| formula | space group | theory | volume [Å³/atom] |
|---|---|---|---|
| LiNi₃O₄ | C2/m | r2SCAN+U | 8.8 |
| Y3Si | Pnma | r2SCAN meta-GGA | 28.1 |